Measurements on In2O3 (Ia-3) find an ionisation energy of 8.15 eV.
Q: What does PBE0@PBE give for the (0001) surface plane of corundum-type indium sesquioxide in R-3c, no. 167 (7.4 Å film)?
A: The ionization potential is 8.18 eV.